Formula & Symmetry & Case & Functional & Remark & Result \\
\hline
monoclinic HfO2 & P21/c & C on O's site next to S on O's site, in its lowest form at each charge & HSE06 & not checked against measurements & lowest principal value of the elastic dipole (positive if it expands the crystal) (charge 0) 2.3 eV; middle principal value of the elastic dipole (positive if it expands the crystal) (charge 0) 6.7 eV; highest principal value of the elastic dipole (positive if it expands the crystal) (charge 0) 25.0 eV \\
alpha-alumina & R-3c & vacancy-Hf pair (VAl–HfAl), ground-state configuration in each charge state & r2SCAN & not checked against measurements & lowest principal value of the elastic dipole (positive if it expands the crystal) (charge -2, Fermi level at the valence band top) 17.3 eV; middle principal value of the elastic dipole (positive if it expands the crystal) (charge -2, Fermi level at the valence band top) 19.4 eV; highest principal value of the elastic dipole (positive if it expands the crystal) (charge -2, Fermi level at the valence band top) 28.4 eV \\